DFT results

Crystal  Symmetry  Case  Functional  Remark  Result  measured
Ru<sub>2</sub>PtSn<sub>6</sub>  #164  (0001) face  DFT (r2SCAN)  -  surface energy 0.77 J/m²  -
Zr3FeSb3  Cmc21  (010) surface  DFT (r2SCAN)  -  work function 4.43 eV  -
Mo<sub>2</sub>B<sub>9</sub>P<sub>13</sub>  #160  -  hybrid DFT (HSE06)  -  calculated least direct gap 1.13 eV; calculated band gap with spin-orbit coupling 0.56 eV  -
Cs<sub>3</sub>KLi<sub>2</sub>(PO<sub>4</sub>)<sub>2</sub>  #11  -  DFT (r2SCAN)  -  volume 17.0 Å³ per atom  -
VO(AsO<sub>4</sub>)  #85  -  DFT (r2SCAN)  -  shear modulus 38 GPa; Young's modulus 85 GPa  -
K2Ti5N7  R-3m  face: (0 1 14)  DFT (r2SCAN)  -  mean surface energy of the equilibrium shape 0.81 J/m²; share of the equilibrium shape on its main form of face 74 %; flatness of the equilibrium shape 1.45; elongation of the equilibrium shape 1; sphericity of the equilibrium shape 0.83; formation energy of a 5 nm particle -1.397 eV per atom  -
InSb  #164  -  r²SCAN+rVV10  -  density 5.61 g/cm³; cohesive energy 2.87 eV/atom; states at Fermi level 0.031 per eV per atom  InSb (F-43m): density 5.775 g/cm³ (298 K); InSb (zincblende, F-43m): cohesive energy 128 kcal/mol
SrLaPrCo2ThO8  P4mm  (103) surface  DFT (r2SCAN)  may be polar  surface energy 0.92 J/m²  -